First-principles data

At the RPBE on rescaled PBEsol geometries level, a free-standing 0.73 nm thick (110) film of Ni (Fm-3m) (6 atomic layers) (remark: not checked against measurements) shows an excess energy with respect to bulk at 0 K of 0.369 eV per atom and an energy relative to bulk, normalised to the nominal surface area (T = 0 K) of 1.99 J/m^2.
At the r2SCAN+rVV10 level, the polar Pca2₁ phase of Hf₀.₅Zr₀.₅O₂ with 12.5 cat.% Tm and compensating vacancies on 3.12% of O sites (stress-free, one quasi-random Hf14Zr14Tm4O62 cell, single domain, axis 1 the long one and 3 along the polarization as counted from fluorite) (remark: not checked against measurements) shows an e31 of 0.09 C/m2, an e32 of -1.13 C/m2, an e15 of 0.23 C/m2 and an e24 of 0.76 C/m2.
At the DFT (PBEsol) level, Hf₀.₅Zr₀.₅O₂ in the monoclinic P21/c phase with cation-site fractions of 6.25% Al and 3.12% Ti and a compensating O-site vacancy fraction of 1.56% (stress-free, one quasi-random Zr15Hf14Al2TiO63 cell) (remark: not checked against measurements) shows an ε_∞ (mean) of 5.06.
According to rev-vdW-DF2, the reaction Ru(PhEt)* → Ru(cyclo[C(CH2CH2)CHCHCHCHCH])* + H* on Ru(10-15) precovered with 13.3 O per nm² (1.35 nm² cell, PhEt: ethylbenzene) (remark: this method puts whole depositions too far uphill; the layer rearranges into a higher form than its reference, and a lower one may exist; the search may have missed a lower arrangement of the layer) has a ΔE of reaction with adsorbates at infinite separation of 1.33 eV.
At the CCSD(T)//ωB97X-D3(BJ) level, the gas-phase dissociative ionization e⁻ + Al(CH2tBu)Cl2 → Al(CH2tBu)Cl + Cl⁺ + 2 e⁻ (remark: not checked against measurements) shows a thermochemical threshold at 0 K of 17.99 eV.
According to PBEsol (partly with r2SCAN force constants) + T-matrix and Boltzmann transport, a substitutional Ir dopant (IrC) in diamond (C) (charge -1, no free-carrier scattering, 1e20 defects/cm³) (remark: the same calculation in r2SCAN missed its lab check on dopants that give free carriers; from a small supercell, whose images affect the defect strongly; the force constants are rough) has a reduction in lattice thermal conductivity at 300 K of 85 % and a 300 K thermal resistivity rise due to defects of 2.4 m K/kW.
At the DFT (r2SCAN) level, an O atom (bonded to 3 In and 1 Zn; 3.48 Å from the defect) at an O vacancy holding one H (charge -1; as H on metal; the missing O was bonded to 1 In, 1 Ga and 2 Zn; nearest metals In at 2.0 Å, Zn at 2.0 Å, Zn at 2.1 Å, Ga at 2.2 Å and Zn at 3.4 Å) in amorphous oxide with a metal composition of In:Ga:Zn = 1:1:2 (remark: not checked against measurements; a learned potential made the glass; metals trap two of the electrons, and in HSE06 such forms are almost never as stable as charge +1; without the cell's charged background, about 0.2 eV higher per unit of positive charge; with the core hole its sign may differ) shows a ΔE_B(O 1s, initial state) with respect to the pristine-film O average of 0.22 eV and an O 1s binding energy shift in the initial-state approximation, relative to the same atom without the defect of -0.11 eV.
According to TASK on r2SCAN geometries, the P6₃mc phase of InN with 2.78% of its indium atoms replaced by carbon (8.9×10²⁰ cm⁻³) (periodic array of neutral dopants, at the undoped r2SCAN lattice, site symmetry m, no spin-orbit coupling) (remark: the same calculation in HSE06 missed its lab check) has a cc component of the optical mass tensor for undoped host bands rigidly filled to the same electron density of 0.367 mₑ and a m_opt,⊥c (undoped host, RBA, matched electron concentration) of 0.403 mₑ.
According to r2SCAN+rVV10, the band of the Si-O stretch of OH bonded to Si (the higher in wavenumber of 2 such; one mode per cell) at the reacting site before the step O-H* + O-HfBr3* → (O)2HfBr2* + HBr (earlier: HfBr4 binds at O-H and loses Br as HBr) on amorphous SiO₂ with 4.1 OH/nm² (1.5 nm² cell) (remark: such values missed their lab check in r2SCAN+rVV10; one small patch, and a learned potential made the glass) has a ν̃_harm of 1053 1/cm and a harmonic band position after H → D exchange of 1020 1/cm.
At the HSE06-D3(BJ)//r2SCAN+rVV10 level, the etch step *GaF2 + HF(g) → *GaF2-F + H (on 1 As), where F is shared with Ga (HF splitting its H-F bond; once the site has reacted with 2 HF) on bare (110)-oriented GaAs substrate (1.35 nm² cell) (remark: its k-points omit Γ, so the gap may be too wide) shows a computed pre-reaction bandgap of the thin slab with surface states of 2.09 eV, a position of the slab's highest filled level prior to reaction, with the vacuum level set to zero of -6.23 eV, a vacuum-aligned LUMO level of the starting slab of -4.15 eV and a computed band gap of the thin slab with adsorbed products, including surface states of 2.10 eV.
According to optB88-vdW//rev-vdW-DF2, Rh(acac)(CO)₂(ads) → Rh(CH₃C(O)CHC(CH₂)O)(CO)₂(ads) + H(ads) on Rh(211) at a preadsorbed Al coverage of 5.6 nm⁻² (1.78 nm² cell, acac: acetylacetonate) (remark: the same calculation in rev-vdW-DF2 missed its lab check on clean surfaces' barriers; it may split as it lands) has an activation energy from the adsorbed reactant of 1.25 eV.
According to rev-vdW-DF2//r2SCAN+rVV10, the reaction OH* + N2H4 → NHNH2* + H2O (surface group's replacement) on hydroxylated anatase TiO2(001), with 4.7 terminal OH per nm² (1.28 nm² cell) (remark: not checked against measurements) has an adsorption energy before reaction (negative if bound) of -0.87 eV, a net reaction energy including product desorption, from separated reactants to separated products of 0.35 eV, an overall reaction energy at the best site found, separated reactants to separated products of -0.03 eV, a pre-desorption reaction energy, from separated reactants to adsorbed products of -0.16 eV and an E_des (product) of 0.51 eV.
According to DFT (r2SCAN), a Zn atom (bonded to 4 O; to 5 O without the defect; 3.36 Å from the defect) at an O vacancy holding two H (charge 0; as two H on metals; the missing O was bonded to 2 In and 2 Zn; nearest metals In at 2.0 Å, Zn at 2.0 Å, Zn at 2.2 Å, In at 2.7 Å and Ga at 3.3 Å) in amorphous InGaZnO4 (cooled at 3 K/ps) (remark: not checked against measurements; a learned potential made the glass; with the core hole its sign may differ) has a ΔE_B(Zn 1s, initial state) with respect to the pristine-film Zn average of -0.14 eV and a Zn 1s binding energy shift in the initial-state approximation, relative to the same atom without the defect of -0.30 eV.
According to r2SCAN-D4//ωB97X-D3(BJ) (ωB97X-V for some structures), the gas-phase protolysis MoCl5 + CH3C(O)OH → Mo(CH3C(O)O)Cl4 + HCl (remark: the same calculation in ωB97M-V missed its lab check on transition metals' reaction enthalpies) has a 298 K reaction enthalpy of -34.8 kJ mol⁻¹.
At the DFT-LDA level, the polar Pca2₁ phase of HfO₂ with 12.5 cat.% Sc and compensating vacancies on 3.12% of O sites ((111) film at 0% biaxial strain, one quasi-random Hf28Sc4O62 cell, lowest unconstrained path found for polarization reversal in 32 formula units) (remark: not checked against measurements) shows a polarization switching barrier of 23.7 meV per formula unit.
At the ωB97M-V//r2SCAN+rVV10 level, Hf(NMe2)4 adsorbed on fluorinated MgO(111), with 13.1 bridging F per nm² (coverage 1.09 per nm², intact) (remark: not checked against measurements; a dense layer's value rather than a lone molecule's) shows an energy of adsorption, negative when adsorption is favorable of -0.67 eV.
According to LDA on r2SCAN+rVV10 geometries, a ferroelectric Pca2_1 Hf₀.₅Zr₀.₅O₂(001) film sandwiched between W(110) electrodes under short-circuit conditions (8 cation planes thick, ordered alloy, bcc W strained to fit the film, abrupt single-domain model, polarization counted from cubic fluorite, with 1/2 O removed and 1/2 N added for each outermost cation at its top interface, polarized toward the top interface) (remark: not checked against measurements) has a change in conduction band offset at the top electrode relative to the stoichiometric interface of -0.69 eV.
According to DFT (r2SCAN), migration of the Ir interstitial in Ta₂C (tantalum carbide) (#164) has a Bader charge on Ir in the most stable configuration of -2.03 e, an Ir magnetic moment in the lowest-energy configuration of 0 μB, a ground-state relaxation volume of 20.9 Å^3 and a shortest Ir-Ta distance in the lowest-energy state of 2.32 angstrom.
According to PBEsol ΔSCF on HSE06 geometries, an O atom (bonded to 3 Si at 1.76 to 1.86 Å; 3.6 Å from the defect's centre; 3.5 Å into the amorphous SiO2 from the interface) at an O vacancy (charge +2; 2.0 Å into the amorphous SiO2 from the interface) in a stack of SiO₂ layer on the 4H-SiC(112̄0) surface (remark: atoms' shifts narrowly missed their lab check; one small model of the interface; atoms move off their sites; a final state kept from drawing electrons into an empty level) has a ΔE_B(O 1s) relative to the same atom in the defect-free system of 2.67 eV, an O 1s core-level shift in the initial-state approximation, with respect to the same atom in the absence of the defect of 3.58 eV and a final-state component of the O 1s CLS vs. the same atom in the defect-free cell of -0.91 eV.
According to DFT (PBEsol), monoclinic (P21/c) Hf0.5Zr0.5O2 with Mg on 6.25% of the cation sites and compensating vacancies on 3.12% of the O sites (clamped to the polar phase's (111) plane at -2% biaxial strain, in its own lowest orientation, one quasi-random Hf15Zr15Mg2O62 cell) (remark: not checked against measurements; the monoclinic phase is strongly distorted) has an energy referenced to the polar Pca21 film of -8.4 meV per formula unit.
According to RPBE on r2SCAN geometries, Si-site Re (ReSi) in NiSi₂ (nickel silicide) (#225) (remark: not checked against measurements) has a solution energy of Re relative to bulk Re and bulk Si of 1.44 eV.
At the DFT (r2SCAN) level, a H interstitial (Hᵢ) in θ-Al₂O₃ (charge +1, Cs symmetry, atom: the defect's H, with 1 O as neighbours) shows a largest wavenumber from the one-atom partial Hessian (rest of the lattice frozen) of 3494 1/cm, a second-highest vibrational wavenumber from the single-atom partial Hessian (all other atoms frozen) of 1027 1/cm and an Einstein wavenumber along the softest principal axis (all other atoms fixed) of 558 1/cm.
According to r2SCAN+rVV10 with HSE06 band edges, a H interstitial (Hᵢ) in 2H-MoTe₂ has a (+/0) charge transition level above the VBM of 0.99 eV and a (+/0) charge transition level below the CBM of 0.20 eV.
At the PBEsol on HSE06 geometries level, the F-Ti pair (FO–TiHf) in zircon-type HfSiO₄ (charge 0, spin 1/2, about Cs symmetry, nucleus: Ti with 7 O at 2.01 to 2.33 Å, part of the defect and with the most spin) (remark: not checked against measurements; the sign means little, as η is near 1) shows a quadrupole coupling constant eQV_zz/h for titanium-47 of -35.4 MHz.